Mn2Co2Ni2SnGe (P-4m2), (112) surface | RPBE (remark: on (112), next to Co, Mn and Ni) | RPBE energy of CO fragments coadsorbed on neighboring sites: -0.79 eV
(001) YNiSb₂ surface (P4/nmm, no. 129) | RPBE (remark: on the Sb side of (001), next to Sb and Y) | RPBE energy of CO fragments coadsorbed on neighboring sites: 1.26 eV